Computed values

## Pb$_2$Al$_2$O$_5$ (Pbam, no. 55)
r²SCAN results
shear modulus: 24 GPa
Young's modulus: 49 GPa